According to rev-vdW-DF2, AlCl3 adsorbed on Al/Ir-terminated IrAl(110) precovered with 15.6 Ir per nm² (1.02 nm² cell) (remark: an adsorbed state may be short-lived) has a net charge of the adsorbed species by Bader analysis of 0.28 e, a Δφ on adsorption of 0.40 eV and a highest harmonic wavenumber of the adsorbate of 517 cm-1.
According to rev-vdW-DF2, H₂O/Ir(211) (methylcyclopentadienyl precoverage 1.6 nm⁻²) (simulation cell of 1.82 nm² in the surface plane) has a net charge of the adsorbed species by Bader analysis of 0.05 e, a Δφ on adsorption of -0.05 eV and a highest harmonic wavenumber of the adsorbate of 3531 cm-1.